First-principles data

Crystal & Symmetry & System & Method & Remark & Result \\
\hline
HNEt2 adsorbed on bare monoclinic ZrO2(-111) & - & associative (non-dissociative) adsorption at 0.75 nm⁻² & r2SCAN+rVV10 & - & net charge of the adsorbed species by Bader partitioning 0.07 e; E_vac(after adsorption) − E_vac(before adsorption) -0.78 eV \\
gaseous NiBr(NH2)⁺ & - & doublet, cation of: amidobromonickel & ωB97M-V//ωB97X-D3(BJ) & a ground state's spin is unsure; spin-contaminated & quartet-state electronic energy with respect to the doublet state 0.00 eV \\
[Cu(S2O3)(H2O)3] in aqueous solution & - & square pyramidal, doublet, ligand bound by 1 S and 1 sulfuryl O; ligand, in any protonation state: thiosulfate & B3LYP-D4/C-PCM with no outer waters & - & bond length from Cu to the ligand's sulfuryl O 2.007 Å; Cu–S(ligand) bond length 2.324 Å; min. Cu–water bond length 2.032 Å; longest Cu–O(aqua) distance 2.286 Å \\
silanol-terminated SiO2 (α-cristobalite, (101) face) with 4.9 single ≡Si–OH sites per nm² & - & C atom (in C7H10HfN; bonded to H, 2 C and Hf; one of 5 alike) of the adsorbed product of the step O-Hf(C5H5)(NMe2)2* → O-Hf(C5H5)(NMeCH2)* + HNMe2 (earlier: HfCp(NMe2)3 binds at O-H and loses NMe2 as HNMe2), coverage 0.61 × 10¹⁴ cm⁻² & r2SCAN ΔSCF on r2SCAN+rVV10 geometries & its lab check passed, but had no case like this; the product may have lower forms & C 1s XPS binding energy referred to the vacuum level of the surface before adsorption and calibrated to a single measured peak 289.86 eV \\
amorphous oxide with a metal composition of In:Ga:Zn = 2:1:2 & - & O atom (neighbours Ga at 1.83 Å (which has 4 O), Ga at 1.95 Å (5 O), In at 2.21 Å (6 O); 3.92 Å from the defect) at an O vacancy (charge 0; the missing O was bonded to 2 In, 1 Ga and 1 Zn; nearest metals Zn at 1.5 Å, In at 1.9 Å, Ga at 2.5 Å, In at 2.6 Å and Zn at 3.1 Å) & r²SCAN & such values missed their lab check; a learned potential made the glass; the sign means little, as η is near 1 & electric quadrupole coupling constant C_Q of the O-17 nucleus 4.20 MHz; electric-field-gradient (EFG) asymmetry η 0.98 \\
elemental silicon & - & substitutional platinum atom, charge +1, spin 1/2, about C3v symmetry, nucleus: Pt with 4 Si at 2.36 to 2.37 Å, part of the defect, 2.37 Å from the atom with the most spin & PBEsol on HSE06 geometries & transition-metal guests' couplings missed their lab check; the orbital term is left out, and may be large & ¹⁹⁵Pt dipolar hyperfine constant A_dip (A∥ = A_iso + 2A_dip) 214 MHz \\
the aqueous cleavage of the Si-N bond of Si(OH)3-NHSi(OH)3 (a cluster model of silicon nitride) by F⁻ & - & 3 further explicit waters, etchant at 1 mol/L, associative path & ωB97M-V/SMD//B3LYP-D4 & this method missed its lab check & G(reactant complex) − G(separated reactants) at 25 °C 7.5 kJ mol⁻¹; first transition-state free energy referenced to the reactants at infinite separation (silicon–fluorine bond formation, 25 °C) 32.3 kJ mol⁻¹; ΔG of the first intermediate (adduct) vs. separated reactants at 25 °C 19.5 kJ mol⁻¹; relative Gibbs energy of TS2 (hydrogen transfer, 25 °C, separated reactants as zero) 52.1 kJ mol⁻¹; Gibbs free energy of the second intermediate (adduct) relative to the separated reactants at 25 °C 11.4 kJ mol⁻¹; free energy of the third transition state (Si-N bond breaking with hydrogen transfer) with respect to the isolated reactants at 25 °C 27.5 kJ mol⁻¹ \\
Cl adatom on free-standing monolayer 2H-WS2 & - & - & HSE06 & such values missed their lab check & (+/0) defect level above the top of the valence band 0.22 eV; (+/0) defect level below the bottom of the conduction band 2.14 eV; vacuum-aligned ε(+1/0) -5.89 eV; (0/-) defect level above the top of the valence band 1.35 eV; (0/-) defect level below the bottom of the conduction band 1.01 eV; vacuum-aligned ε(0/-1) -4.77 eV \\
hydroxylated (0001) face of wurtzite-phase ZnO with bridging OH at an areal density of 5.6 nm⁻² & - & band of the bend of OH bonded to three Zn (the lower in wavenumber of 2 such; one mode per cell) at the reacting site before the step O-H* + SiMe3(NMe2) → O-SiMe3* + HNMe2, computational cell 1.1 nm² in area & GGA-PBEsol & such values missed their lab check in r2SCAN+rVV10; the slab has an unscreened polarization field; less sure, as it couples to atoms that were held & harmonic normal-mode frequency 432 cm⁻¹ \\
CoSi & P213 & Rh on Si's site & GGA-PBEsol & it's magnetic in only some functionals & m_loc(Rh defect), sign relative to the total moment of the cell 0.00 μ_B \\
reaction Ir(CH2CHCHCH2)Cp(g) + 9 NH3(g) → Ir(s) + 9 HCN(g) + 29/2 H2(g) & - & - & rev-vdW-DF2 & this method missed its lab check, putting depositions too far uphill & ZPE-uncorrected reaction energy (electronic energies only) 17.49 eV; ΔG at 200 °C with each gas at 1 bar 5.54 eV; ΔG at 300 °C with each gas at 1 bar 3.74 eV; ΔG at 400 °C with each gas at 1 bar 1.90 eV \\
magnesium- and titanium-codoped wurtzite AlN, with 8.33% and 8.33% of cation sites occupied, respectively & - & (0001) film, biaxial strain ε = -1%, one quasi-random cation arrangement in an Al40Mg4Ti4N48 cell & r2SCAN+rVV10 & - & cell volume normalized per cation site 21.08 Å3; c/a axial ratio 1.610; ⟨u⟩ 0.3816; average in-plane stress (positive = tensile, negative = compressive) -4.4 GPa \\
H-covered Si(001)-2×1, with its top three layers of Ge & - & reaction H* + H* → H2(g) (recombinative desorption; both atoms leave one Ge atom) with both atoms from the first of two neighbouring top atoms that aren't dimerised (GeH-H and GeH-H), 2.36 nm² cell & transition-state theory on ωB97M-V//r2SCAN+rVV10 & r2SCAN+rVV10 missed its lab check on barriers & log10 of the rate constant in s⁻¹ at 400 °C 0.6; log10 of the rate constant in s⁻¹ at 600 °C 3.6; log10 of the rate constant in s⁻¹ at 800 °C 5.5; log10 of the rate constant in s⁻¹ at 1000 °C 6.8 \\
AlN(0001), with NH2 on three in four of the top Al atoms and NH3 on the rest, carrying the product of Ru(tmm)(CO)3 → Ru(tmm)(CO)2* + CO & - & reaction Ru(tmm)(CO)2* + H2 → Ru(tmm)(CO)2(H2) (which leaves the surface), surface cell area 1.00 nm², p = 10 Pa & transition-state theory on rev-vdW-DF2//r2SCAN+rVV10 & not checked against measurements; the polar slab has an unscreened field; the precursor's own reaction is doubtful & activation energy for reaction out of the adsorbed state from the Arrhenius equation at 250 °C 0.77 eV; log10(k/s⁻¹) from the adsorbed state at 250 °C 4.5; log10(k_rev/s⁻¹) at 250 °C 6.9; log10 of the reaction probability per impingement at T = 250 °C -7.8 \\
hydroxylated α-Al2O3(0001) (15.3 bridging OH/nm²) & - & surface O atom (bonded to 2 H and 2 Al; donating 3 H bonds to O; level with the adsorbate-free surface's top heavy atom) beside reacted hexafluoroacetylacetone (enol) (split into C5HF6O2 (with no bond to the surface) and H (on O)), coverage 0.73 × 10¹⁴ cm⁻² & PBEsol ΔSCF on r2SCAN+rVV10 geometries & its lab check passed, but had no case like this; other products may be lower & O 1s XPS binding energy referred to the vacuum level of the surface before adsorption and calibrated to a single measured peak 537.55 eV; O 1s CLS relative to the substrate component 3.21 eV \\
amorphous oxide with a metal composition of In:Ga:Zn = 2:2:1 & - & O atom (bonded to 2 In and 1 Ga; to 1 In and 2 Ga without the defect; 1.82 Å from the defect) at interstitial H (charge -1; as a hydroxyl; nearest metals Zn at 2.6 Å, In at 2.7 Å, In at 2.8 Å, In at 3.0 Å and Ga at 3.2 Å) & r²SCAN & not checked against measurements; a learned potential made the glass; metals trap two of the electrons, and in HSE06 such forms are almost never as stable as charge +1; includes a lasting rearrangement of the glass; without the cell's charged background, about 0.2 eV higher per unit of positive charge; with the core hole its sign may differ & initial-state oxygen 1s core-electron binding energy minus its mean value in the film without defects -0.66 eV; initial-state chemical shift of the O 1s XPS binding energy from the same atom's defect-free value -0.52 eV \\
methylated silica glass (SiCOH) with three Si atoms for every two methyl groups (simulation cell Si27C18O45H54) & - & one HF molecule, one amorphous cell, at the diffusion path's bottleneck, nearest atom 1.94 Å from its center in the gas-free matrix, minimum penetrant–matrix distance H–O 2.08 Å & r2SCAN+rVV10 & the glass is a bond-switching model; one of the path's saddles is unconfirmed, so the barrier may be too low; a lower path may be missing & hop distance over the barrier 2.5 Å; maximum host-atom displacement between the endpoints of the migration step 0.6 Å; migration energy Em for that individual jump from its shallower side, computed with coarser settings 0.20 eV; single-hop migration barrier from the deeper site (coarser settings) 0.25 eV \\
InGaZnO4 (amorphous, low density, 5.53 g/cm³) & - & O atom (bonded to 1 Ga and 2 Zn; 3.81 Å from the defect) at an O vacancy (charge +2; the missing O was bonded to 1 In, 2 Ga and 1 Zn; nearest metals Ga at 2.1 Å, Ga at 2.2 Å, In at 2.5 Å, Zn at 2.8 Å and Ga at 3.7 Å) & r²SCAN & such values missed their lab check; a learned potential made the glass; the sign means little, as η is near 1 & electric quadrupole coupling constant C_Q of the O-17 nucleus 4.16 MHz; electric-field-gradient (EFG) asymmetry η 0.94 \\
Mo(110), with half a layer of O in threefold hollows (2×1) & - & C atom (in C8H8O2Ru; bonded to O and Ru) of reacted tricarbonyl(1,3-cyclohexadiene)ruthenium (split into C8H8O2Ru (on Mo and O) and CO (on Mo)), coverage 0.89 per nm² & r2SCAN on r2SCAN+rVV10 geometries & other products may be lower & Bader charge on C in the ground state 0.96 e; q_Bader(C) with the core hole (hole charge included) 0.30 e; change in adsorbate Bader electron population from the ground state to the core-hole state (overestimates electron transfer) 0.91 \\
MoO2(NH3)Cl* → MoO2Cl* + NH3* on the Mo/N-terminated β-Mo2N(001) surface & - & - & optB88-vdW//rev-vdW-DF2 & this method puts whole depositions too far uphill; the program warned about an electronic state & ΔE_rxn (species adsorbed separately) -0.06 eV \\
tetragonal HfO2:Ti (P42/nmc, Ti at 6.25% of cations) & - & -1% biaxial strain relative to the polar phase's (001) plane, lowest-energy orientation for this phase, one Hf30Ti2O64 SQS cell & r2SCAN+rVV10 & not checked against measurements; the tetragonal cell is distorted, and is tetragonal only on average & ε∞ (mean) 4.82 \\
the reaction CH3CH2OH* + Cl* → CH3CH2O* + HCl* on Ni(111) & - & - & optB88-vdW//rev-vdW-DF2 & not checked against measurements & ΔE_rxn (species adsorbed separately) 1.02 eV \\
scandium trialuminide & Pm-3m & (210) face, outer planes as cut: Al2/AlSc/Al2/AlSc at depths of 0.0/0.9/1.8/2.7 Å & optB88-vdW//rev-vdW-DF2 & not checked against measurements & specific surface energy (at mid-range chemical potentials) 1.5 J/m² \\
bare RuAl(110) & - & surface Ru atom (bonded to 6 Al and 4 Ru, and to Cl and Nb of the adsorbate; 0.2 Å above the adsorbate-free surface's top heavy atom) beside reacted NbCl5 (split into Cl3Nb (on Al and Ru) and 2 × Cl (on Al and Ru)), coverage 1.00 per nm² & r2SCAN on r2SCAN+rVV10 geometries & other products may be lower & Bader charge on Ru in the ground state -1.54 e; q_Bader(Ru) with the core hole (hole charge included) -1.41 e \\